PBEsol gives the (010) surface of TiNbSi4 (Amm2) (3.5 Å film) a surface energy per unit area of 2.28 J/m^2.